Simulation summary

wurtzite aluminium nitride, complex of C replacing N and Hf replacing Al, charge +1, spin 1/2, about C3v symmetry, nucleus: Hf with 3 N at 2.02 to 2.03 Å and 1 C at 2.09 Å, part of the defect, 2.09 Å from the atom with the most spin by hybrid DFT (HSE06) (remark: the isotropic part lacks core polarization) -> ¹⁷⁷Hf A-tensor eigenvalue of smallest magnitude 344 MHz, ¹⁷⁷Hf HFC principal value Aii (second largest in magnitude) 344 MHz, ¹⁷⁷Hf principal hyperfine coupling constant (largest in magnitude) 413 MHz
HfSiO4 (hafnium(IV) silicate) (I41/amd), complex of B replacing Si and an O vacancy, charge 0, spin 1/2, about Cs symmetry, nucleus: Hf with 8 O at 2.12 to 2.29 Å, 6.58 Å from the atom with the most spin by hybrid DFT (HSE06) (remark: hardly checked against measurements for such a metal; the orbital term is left out, and may be large; the isotropic part lacks core polarization) -> ¹⁷⁷Hf A-tensor eigenvalue of smallest magnitude 16.9 MHz, ¹⁷⁷Hf HFC principal value Aii (second largest in magnitude) 17.3 MHz, ¹⁷⁷Hf principal hyperfine coupling constant (largest in magnitude) 18.9 MHz
monoclinic hafnium(IV) oxide (P21/c), complex of Sr replacing Hf and an O vacancy, charge +1, spin 1/2, on the O site with 3 Hf at a mean 2.08 Å, about C1 symmetry, nucleus: Hf with 7 O at 2.04 to 2.26 Å, 2.21 Å from the atom with the most spin by hybrid DFT (HSE06) (remark: this charge is never the stable one; the isotropic part lacks core polarization) -> ¹⁷⁷Hf A-tensor eigenvalue of smallest magnitude -12.3 MHz, ¹⁷⁷Hf HFC principal value Aii (second largest in magnitude) -13.1 MHz, ¹⁷⁷Hf principal hyperfine coupling constant (largest in magnitude) -13.7 MHz
HfZrO4 (Pc), La on Hf's site next to Ta on Hf's site, polar orthorhombic phase, Hf and Zr in alternate (001) planes, charge -1, spin 1/2, about C1 symmetry, nucleus: Hf with 7 O at 2.04 to 2.27 Å, 5.11 Å from the atom with the most spin by hybrid DFT (HSE06) (remark: hardly checked against measurements for such a metal; the isotropic part lacks core polarization) -> ¹⁷⁷Hf A-tensor eigenvalue of smallest magnitude 1.06 MHz, ¹⁷⁷Hf HFC principal value Aii (second largest in magnitude) 1.10 MHz, ¹⁷⁷Hf principal hyperfine coupling constant (largest in magnitude) 1.18 MHz